| compound | space group | case | theory | remark | result |
|---|---|---|---|---|---|
| ordered zinc-blende SiGe | F4̄3m, cubic | Znᵢ diffusion, q = +2 | r2SCAN meta-GGA | - | migration barrier (in all three dimensions) 0.33 eV |
| rutile TiO₂ | P4₂/mnm, tetragonal | pair made of F substituting for O and an O-site vacancy | HSE06 hybrid DFT | sensitive to the host's soft mode; F_O–v_O(+3) may not be converged | metastable transition level above valence band (+3/+2) 3.20 eV; metastable transition level below conduction band (+3/+2) 0.18 eV |